InTe (space group Pnnm) by PBEsol => energy of formation -0.3 eV/atom; vs experiment: InTe (I4/mcm): formation enthalpy = -17.2 kcal/mol, or -0.373 eV/atom (298 K)
Br1 Cl1 Zr1 (space group P2_1/m) by PET-OMat-S+D3(BJ) (machine-learned potential) => energy of formation -1.7 eV/atom
ScTiCo2 (space group Fm-3m) by optPBE-vdW (remark: doubtful: it includes the strain energy of another functional's geometry) => energy of formation -0.4 eV/atom
Ta2MoGe2Si4 (space group C2) by PBEsol => energy of formation -0.4 eV/atom
ordered VSe0.75S0.25 (space group Pm) by r2SCAN => energy of formation -0.8 eV/atom
Mg1 Se4 Si1 Tl2 (space group I-42m) by PET-OMat-S (machine-learned potential) => energy of formation -0.7 eV/atom
C1 N2 Si3 W6 (space group P2) by r2SCAN => energy of formation 0.0 eV/atom
nickel selenide (NiSe) (space group P-3m1), two-dimensional (2D) nanosheet, layer number N = 1 by LDA => energy of formation -0.2 eV/atom